Simulation summary

Formula; System; Theory; Remark; Si-F distance at the transition state (a bond that the reaction forms) [Å]; O-H distance at the transition state (a bond that the reaction forms) [Å]; N-H distance at the transition state (a bond that the reaction forms) [Å]; Fluorine–hydrogen separation in the transition state for the bond that breaks [Å]; Oxygen–hydrogen separation in the transition state for the bond that breaks [Å]; Silicon–nitrogen separation in the transition state for the bond that breaks [Å]
amorphous Si3N4 with 4.3 F and 4.3 NH per nm²; etch step (*N)2(*NH)SiF + HF(g) + H2O(g) → (*N)(*NH)SiF2 + *NH + H2O(g) (HF breaking the Si-N back bond (to *N), with H2O as the proton's relay), at the Si that starts bonded to F at 1.59, N at 1.69, N at 1.80 and N at 1.84 Å, whose 1.80 Å bond breaks, 1.16 nm² cell; r2SCAN+rVV10; "one patch of a glass that a learned potential made; one site of one small amorphous model; the surface is metastable, as it has a lower form"; 1.77; 1.01; 1.55; 1.50; 1.09; 1.91